First-principles data

Q: What does PBEsol ΔSCF on r2SCAN+rVV10 geometries give for a surface Zn atom (bonded to 3 O, and to O of the adsorbate; 1.6 Å below the adsorbate-free surface's top heavy atom) beside intact adsorbed iPrOH on clean surface of InGaZnO4 in the amorphous phase (θ = 0.86 nm⁻²) (remark: its lab check passed, but had no case like this; one small patch, and a learned potential made the glass; its calibration, in a metal, may not carry over)?
A: The Zn 2p3/2 binding energy (referenced to the vacuum level of the adsorbate-free surface, calibrated to one measured line) is 1027.31 eV.

Q: What does PBEsol ΔSCF on r2SCAN+rVV10 geometries give for a surface Zn atom (bonded to 4 O, and to O of the adsorbate; 1.1 Å below the adsorbate-free surface's top heavy atom) beside intact adsorbed MoO2Cl2 on hydroxylated wurtzite ZnO(0001) surface with 5.6 OH per nm² in bridge sites (θ = 0.92 nm⁻²) (remark: its lab check passed, but had no case like this; the slab has an unscreened polarization field; partly dissociated, with a bond stretched by over 18%; the slab's own field lowers the top's lines by roughly 0.2 eV against the substrate's; its calibration, in a metal, may not carry over; a bond of the surface opens)?
A: The Zn 2p3/2 binding energy (referenced to the vacuum level of the adsorbate-free surface, calibrated to one measured line) is 1024.13 eV.

Q: What does PBEsol ΔSCF on r2SCAN+rVV10 geometries give for a Zn atom (in C2H5Zn; bonded to C, and to 3 Ru of the surface) of the adsorbed product of the step ZnEt2 → ZnEt* + Et* on pristine Ru(0001) (θ = 0.99 nm⁻²) (remark: its lab check passed, but had no case like this; its calibration, in a metal, may not carry over; the product may have lower forms)?
A: The zinc 2p3/2 electron binding energy below the Fermi level after calibration against a single experimental peak is 1020.85 eV.

Task: estimate the RPBE ΔSCF on r2SCAN+rVV10 geometries result for a Zn atom (in CH3Zn; bonded to C, and to 3 Rh of the surface) of reacted ZnMe2 (split into CH3Zn (on Rh) and CH3 (on Rh)) on bare Rh(111) (coverage 1.01 per nm²) (remark: its lab check passed, but had no case like this; its calibration, in a metal, may not carry over; other products may be lower).
Answer: zinc 2p3/2 electron binding energy below the Fermi level after calibration against a single experimental peak 1020.79 eV

Q: What does RPBE ΔSCF on r2SCAN+rVV10 geometries give for a Zn atom (bonded to 2 C) of gaseous diethylzinc (ZnEt2) (free molecule) (remark: its lab check passed, but lacked some of these elements; its calibration, in a metal, may not carry over)?
A: The Zn 2p3/2 ionization potential (IP, relative to vacuum, aligned to one experimental line) is 1028.28 eV.

Task: estimate the PBEsol ΔSCF on r2SCAN+rVV10 geometries result for a Zn atom (in C2H5Zn; bonded to C, and to As of the surface) of reacted ZnEt2 (split into C2H5Zn (on As) and C2H5 (on Ga)) on clean (110)-oriented GaAs surface (θ = 0.74 nm⁻²) (remark: its lab check passed, but had no case like this; its calibration, in a metal, may not carry over; other products may be lower).
Answer: Zn 2p3/2 binding energy (referenced to the vacuum level of the adsorbate-free surface, calibrated to one measured line) 1027.20 eV

Task: estimate the RPBE ΔSCF on r2SCAN+rVV10 geometries result for a Zn atom (in C2H5Zn; bonded to C, and to 3 W of the surface) of reacted ZnEt2 (split into C2H5Zn (on W) and C2H5 (on W)) on pristine W(110) (θ = 0.88 nm⁻²) (remark: its lab check passed, but had no case like this; its calibration, in a metal, may not carry over; other products may be lower).
Answer: zinc 2p3/2 electron binding energy below the Fermi level after calibration against a single experimental peak 1020.99 eV

Q: What does PBEsol ΔSCF on r2SCAN+rVV10 geometries give for a Zn atom (in CH3Zn; bonded to C, and to Co of the surface) of reacted ZnMe2 (split into CH3Zn (on Co) and CH3 (on Si)) on bare CoSi2(111), ending in a Si-Co-Si trilayer (coverage 0.91 per nm²) (remark: its lab check passed, but had no case like this; its calibration, in a metal, may not carry over; other products may be lower)?
A: The zinc 2p3/2 electron binding energy below the Fermi level after calibration against a single experimental peak is 1021.26 eV.

Task: estimate the RPBE ΔSCF on r2SCAN+rVV10 geometries result for a Zn atom (bonded to 4 O) of gaseous bis(acetylacetonato)zinc (Zn(acac)2) (free molecule) (remark: its lab check passed, but lacked some of these elements; its calibration, in a metal, may not carry over).
Answer: Zn 2p3/2 ionization potential (IP, relative to vacuum, aligned to one experimental line) 1026.91 eV

Q: What does PBEsol ΔSCF on HSE06 geometries give for the mean line of the regular Zn atoms inside the amorphous InGaZn4O7 in a stack of amorphous HfO2/amorphous InGaZn4O7 heterostructure (remark: one small model of the interface)?
A: The energy of the Zn 2p3/2 core level below the valence band maximum (VBM) of amorphous InGaZn4O7, calibrated to a single measured line is 1020.03 eV.

Task: estimate the r2SCAN ΔSCF on HSE06 geometries result for the mean line of the regular Zn atoms inside the ZnO in a stack of a-Al2O3/ZnO(11-20) (remark: one small model of the interface).
Answer: Zn 2p3/2 CEBE relative to E_v of ZnO, calibrated using a single measured line 1019.84 eV

Task: estimate the r2SCAN ΔSCF on r2SCAN+rVV10 geometries result for a Zn atom (bonded to 2 Cl, and to 3 Cu of the surface) of intact adsorbed ZnCl2 on pristine Cu(111) (θ = 1.14 nm⁻²) (remark: its lab check passed, but had no case like this; its calibration, in a metal, may not carry over; at best metastable, as a reacted form is lower).
Answer: zinc 2p3/2 electron binding energy below the Fermi level after calibration against a single experimental peak 1021.62 eV

Task: estimate the PBEsol ΔSCF on r2SCAN+rVV10 geometries result for a Zn atom (bonded to 2 C, and to 2 Al of the surface) of intact adsorbed ZnEt2 on pristine Al(111) (θ = 0.91 nm⁻²) (remark: its lab check passed, but had no case like this; its calibration, in a metal, may not carry over; at best metastable, as a reacted form is lower).
Answer: zinc 2p3/2 electron binding energy below the Fermi level after calibration against a single experimental peak 1021.31 eV

Q: What does r2SCAN ΔSCF on r2SCAN+rVV10 geometries give for a Zn atom (bonded to 2 C, and to 2 Si and Ni of the surface) of intact adsorbed ZnMe2 on clean NiSi(010) (Pnma setting, b the shortest axis) (θ = 0.89 nm⁻²) (remark: its lab check passed, but had no case like this; the thin slab distorts; the surface is metastable, as it has a lower form; its calibration, in a metal, may not carry over; at best metastable, as a reacted form is lower)?
A: The zinc 2p3/2 electron binding energy below the Fermi level after calibration against a single experimental peak is 1021.10 eV.

Q: What does r2SCAN ΔSCF on r2SCAN+rVV10 geometries give for a Zn atom (bonded to 2 C, and to N of the surface) of intact adsorbed ZnMe2 on β-Si3N4(0001) slab terminated by 6.0 NH2 and 6.0 NH per square nanometer of surface (θ = 0.67 nm⁻²) (remark: its lab check passed, but had no case like this; its calibration, in a metal, may not carry over)?
A: The Zn 2p3/2 binding energy (referenced to the vacuum level of the adsorbate-free surface, calibrated to one measured line) is 1025.48 eV.

Q: What does PBEsol ΔSCF on r2SCAN+rVV10 geometries give for a Zn atom (in C2H5Zn; bonded to C, and to 2 O of the surface) of the adsorbed product of the step O-H* + ZnEt2 → O-ZnEt* + C2H6 on hydroxyl-covered anatase TiO2(001) with a terminal OH density of 4.7 × 10¹⁴ cm⁻² (θ = 0.78 nm⁻²) (remark: its lab check passed, but had no case like this; the real surface's full reconstruction is left out; its calibration, in a metal, may not carry over; the product may have lower forms)?
A: The Zn 2p3/2 binding energy (referenced to the vacuum level of the adsorbate-free surface, calibrated to one measured line) is 1027.31 eV.

Q: What does PBEsol ΔSCF on HSE06 geometries give for the mean line of the regular Zn atoms inside the amorphous InGaZnO4 in a stack of amorphous SiO2 on amorphous InGaZnO4 (model 2) (remark: one small model of the interface)?
A: The energy of the Zn 2p3/2 core level below the valence band maximum (VBM) of amorphous InGaZnO4, calibrated to a single measured line is 1019.78 eV.

Task: estimate the r2SCAN ΔSCF on r2SCAN+rVV10 geometries result for a Zn atom (in C2H5Zn; bonded to C, and to 2 Ru of the surface) of reacted ZnEt2 (split into C2H5Zn (on Ru) and C2H5 (on Ru)) on clean (110)-oriented RuAl surface (θ = 1.00 nm⁻²) (remark: its lab check passed, but had no case like this; its calibration, in a metal, may not carry over; other products may be lower).
Answer: zinc 2p3/2 electron binding energy below the Fermi level after calibration against a single experimental peak 1020.83 eV

Q: What does PBEsol ΔSCF on r2SCAN+rVV10 geometries give for a Zn atom (bonded to 2 C, and to 2 Al of the surface) of intact adsorbed ZnMe2 on clean (110)-oriented NiAl surface (θ = 1.08 nm⁻²) (remark: its lab check passed, but had no case like this; its calibration, in a metal, may not carry over; at best metastable, as a reacted form is lower)?
A: The zinc 2p3/2 electron binding energy below the Fermi level after calibration against a single experimental peak is 1021.23 eV.

Task: estimate the r2SCAN ΔSCF on r2SCAN+rVV10 geometries result for a Zn atom (in C2H5Zn; bonded to C, and to 2 O of the surface) of the adsorbed product of the step O-H* + ZnEt2 → O-ZnEt* + C2H6 on monoclinic HfO2(-111) hydroxylated to 2.3 bridged and 2.3 terminal OH groups/nm² (θ = 0.76 nm⁻²) (remark: its lab check passed, but had no case like this; its calibration, in a metal, may not carry over; the product may have lower forms).
Answer: Zn 2p3/2 binding energy (referenced to the vacuum level of the adsorbate-free surface, calibrated to one measured line) 1026.84 eV